Calculated properties

[r²SCAN+rVV10] layered hexagonal (held flat) AlN with In on 8.33% of the cation sites, clamped to the wurtzite phase's (0001) plane at -1% biaxial strain, one quasi-random Al44In4N48 cell: volume per cation site = 19.18 Å³, c/a ratio = 1.477, mean in-plane stress (positive if tensile) = -40.1 GPa
[ωB97X-D3(BJ)] gaseous TaCl4(dmae)⁻, doublet, anion of: tetrachloro(2-dimethylaminoethoxo)tantalum: zero-point energy = 4.134 eV
[r²SCAN on r²SCAN+rVV10 geometries] bare (110)-oriented tungsten surface, Si atom (bonded to 4 F, and to W of the surface) of intact adsorbed SiF4, coverage 0.88 × 10¹⁴ cm⁻² (remark: partly dissociated, with a bond stretched by over 18%; at best metastable, as a reacted form is lower): Bader charge of Si (ground state) = 2.13 e, Bader charge of Si (with the core hole, counting its charge) = 2.01 e, adsorbate's gain of Bader electrons with the core hole (which overstates the charge transfer) = 0.86
[r²SCAN+rVV10//rev-vdW-DF2] CH3CHCHN(CH3)CH3* dissociation into N(CH3)2* and CH3CHCH* on the Ni/Si-terminated NiSi(111) surface (remark: not checked against measurements): reaction energy (each species adsorbed separately) = -1.01 eV
[rev-vdW-DF2] SiIN(C(CH3)(NCH3))(CH3)* → Me-amd* + SiI* on Ni-terminated δ-Ni2Si(100) (b < a < c), Me-amd: N,N'-dimethylacetamidinate: N-Si distance in the transition state (breaking bond) = 2.83 Å, magnitude of the transition state's imaginary frequency (rigid slab) = 123 cm-1, net Bader charge on the adsorbate in the transition state = -0.08 e, zero-point correction to the forward barrier = -0.02 eV
[r²SCAN + T-matrix] zinc-blende GeSi, copper incorporated on the germanium sublattice, ordered structure, -1 charge state (remark: not checked against measurements; rough, as its electronic state depends on the k-points; the real, disordered material conducts heat much less well; sensitive to a small gap between the defect's levels): resonant phonon-scattering frequency = 1.7 THz
[DFT-r2SCAN] amorphous InGaZnO4, 96 O atoms, defect-free, quenched sample 2 (remark: not checked against measurements; a learned potential made the glass): mean initial-state O 1s binding-energy shift (of the 6 bonded to 3 In and 1 Zn, relative to the mean of all) = -0.15 eV, mean initial-state O 1s binding-energy shift (of the 7 bonded to 1 In and 2 Ga, relative to the mean of all) = 0.06 eV, mean initial-state O 1s binding-energy shift (of the 13 bonded to 1 In, 1 Ga and 1 Zn, relative to the mean of all) = -0.32 eV, mean initial-state O 1s binding-energy shift (of the 11 bonded to 1 In, 1 Ga and 2 Zn, relative to the mean of all) = 0.22 eV
[ωB97M-V/SMD//B3LYP-D4] the aqueous cleavage of the Si-Ge bond of SiH(OH)2-GeH3 (a cluster model of SiGe) by HF2⁻, 3 further explicit waters, etchant at 1 mol/L, associative path (remark: this method missed its lab check; ωB97M-V's barriers for Ge and SiGe are far above those from measured etch rates): Gibbs energy barrier at 25 °C (largest rise from the reactants or any minimum reached first) = 45.6 kJ/mol, log10 of the Eyring rate per bond in s⁻¹ (25 °C, 1 mol/L of etchant) = 4.8, log10 of the second-order Eyring rate constant per bond in L mol⁻¹ s⁻¹ (25 °C, dilute limit) = 4.8
[binary-encounter-Bethe (BEB) theory on Hartree-Fock orbitals with an ωB97M-V threshold] gaseous Zr(CF3)Cl3, name: trichloro(trifluoromethyl)zirconium (remark: not checked against measurements; Hartree-Fock's electronic state may differ from DFT's): total electron-impact ionization cross section at 100 eV = 15.7 Å², total electron-impact ionization cross section at 200 eV = 13.2 Å², total electron-impact ionization cross section at 500 eV = 8.10 Å², total electron-impact ionization cross section at 1000 eV = 5.01 Å²
[a collision-limit estimate on ωB97M-V//PBE0-D3(BJ)] gas-phase reaction ZrCl2(OH)2 → ZrCl2(OH) + OH (remark: not checked against measurements): log10 of an upper bound on the high-pressure rate constant in s⁻¹ (200 °C) = -40.2, log10 of an upper bound on the high-pressure rate constant in s⁻¹ (300 °C) = -30.2, log10 of an upper bound on the high-pressure rate constant in s⁻¹ (400 °C) = -23.2
[r²SCAN+rVV10 + transition-state theory with a kT/h prefactor] O vacancy in the interfacial region of orthorhombic Hf0.5Zr0.5O2(100) on amorphous SiO2, 1.8 Å into the amorphous SiO2 from interface 1, total charge 0, reaction: Si-Si + H2 → Si-H + H-Si (remark: one path at one site in one model; not checked against measurements): log10 of the zero-point-corrected forward rate per second (at 125 °C) = -17.0, log10 of the zero-point-corrected forward rate per second (at 400 °C) = -4.6
[one-shot HSE06 on r²SCAN+rVV10 orbitals and geometries] substrate-free Hf0.5Zr0.5O2 film 10 cation layers thick, cut parallel to the (101) plane of the tetragonal P42/nmc crystal, indices based on a 3.6 × 3.6 × 5.2 Å unit cell, layered Hf/Zr ordering, bare surfaces (remark: not checked against measurements; the k-mesh can miss a band edge): ionisation energy (mean of both faces) = 7.88 eV, electron affinity (mean of both faces) = 2.26 eV, computed band gap (counting any surface states) = 5.62 eV